DFT results

1. Sn2MnHf6 (No. 189): r²SCAN Hf 5d orbital occupancy per atom 3.1, occupied Hf 5d band center relative to the Fermi level -1.69 eV, Mn 3d orbital occupancy per atom 5.7, occupied Mn 3d band center relative to the Fermi level -2.35 eV, Sn 5s orbital occupancy per atom 1.3, occupied Sn 5s band center relative to the Fermi level -8.03 eV
2. Re7B3 (No. 186): r²SCAN atomic volume 12 A^3/atom
3. ordered Sn2Se0.5S2.5 (No. 12): r²SCAN+rVV10 calculated band-gap energy 0.0 eV
4. IrMn2Cr (No. 123): r²SCAN plasma frequency 4.11 eV, rms band velocity at the Fermi level 5.43 ×10⁵ m/s, ρ·λ 16.5 ×10⁻¹⁶ Ω m², min. plasma freq. 3.57 eV, largest principal value of ωp 5.01 eV, product of resistivity and electron mean free path along the most favourable axis 10.8 ×10⁻¹⁶ Ω m²